Within PBEsol on r²SCAN+rVV10 geometries, a slab model of the monoclinic ZrO2 (001) surface (P21/c, free-standing, 6 cation layers) (2×1 cell, bare, doped with 2 Nd for Zr and 1 O vacancy per 54 Å² cell, dopants in the middle layers) (remark: not checked against measurements; the doped film is only metastable; includes a rearrangement of a face) is found to have a Nd dopant solution energy vs. hexagonal Nd2O3 taken in and monoclinic ZrO2 expelled of 0.294 eV per Nd and a doping-induced change in vacuum-level offset (absolute value) of 0.51 eV.